Simulation summary

Formula	Space group	measured	Theory	Result
AgCoF₅	No. 15	-	HSE06 hybrid DFT	highest Co on-site moment magnitude within atom-centered spheres 3.15 Bohr magnetons; highest Ag on-site moment magnitude within atom-centered spheres 0.62 Bohr magnetons
La₂NiOsO₆	No. 148	-	HSE06 hybrid DFT	highest Ni on-site moment magnitude within atom-centered spheres 1.69 Bohr magnetons; highest Os on-site moment magnitude within atom-centered spheres 1.00 Bohr magnetons
CaNi₂O(PO₄)₂	No. 62	-	HSE06 hybrid DFT	highest Ni on-site moment magnitude within atom-centered spheres 1.32 Bohr magnetons; highest O on-site moment magnitude within atom-centered spheres 0.28 Bohr magnetons
cobalt disulfide (CoS₂)	No. 12	CoS2 (pyrite type, Pa-3): ordered moment 0.882 μB (single crystal, for Co, 20 K, unpolarised neutron diffraction)	HSE06 hybrid DFT	highest Co on-site moment magnitude within atom-centered spheres 0.82 Bohr magnetons
CoSbSe	No. 10	-	HSE06 hybrid DFT	highest Co on-site moment magnitude within atom-centered spheres 0.46 Bohr magnetons
HgPdRh₂O₆	No. 65	-	HSE06 hybrid DFT	highest Rh on-site moment magnitude within atom-centered spheres 0.42 Bohr magnetons; highest O on-site moment magnitude within atom-centered spheres 0.22 Bohr magnetons; highest Pd on-site moment magnitude within atom-centered spheres 0.22 Bohr magnetons
C₁₀H₁₀Br₄Cl₂CuN₂	No. 15	-	HSE06 hybrid DFT	highest Cu on-site moment magnitude within atom-centered spheres 0.60 Bohr magnetons
Na₂Mn₂O₃	No. 96	-	HSE06 hybrid DFT	highest Mn on-site moment magnitude within atom-centered spheres 3.90 Bohr magnetons
Fr₂NiVS₄	No. 70	-	HSE06 hybrid DFT	highest Ni on-site moment magnitude within atom-centered spheres 0.93 Bohr magnetons
CsGaVF₆	No. 149	-	HSE06 hybrid DFT	highest V on-site moment magnitude within atom-centered spheres 2.29 Bohr magnetons
KSrTiF₆	No. 74	-	HSE06 hybrid DFT	highest Ti on-site moment magnitude within atom-centered spheres 0.71 Bohr magnetons
VO2	Pnma	-	HSE06 hybrid DFT	highest V on-site moment magnitude within atom-centered spheres 0.79 Bohr magnetons
suzukiite (BaVSi₂O₇)	-	-	HSE06 hybrid DFT	highest V on-site moment magnitude within atom-centered spheres 0.71 Bohr magnetons; highest O on-site moment magnitude within atom-centered spheres 0.10 Bohr magnetons
Nb₃WS₈	No. 160	-	HSE06 hybrid DFT	highest Nb on-site moment magnitude within atom-centered spheres 0.51 Bohr magnetons
Sr₂PdRhO₆	No. 12	-	HSE06 hybrid DFT	highest Rh on-site moment magnitude within atom-centered spheres 0.58 Bohr magnetons
CsTlUCl₆	No. 163	-	HSE06 hybrid DFT	highest U on-site moment magnitude within atom-centered spheres 1.88 Bohr magnetons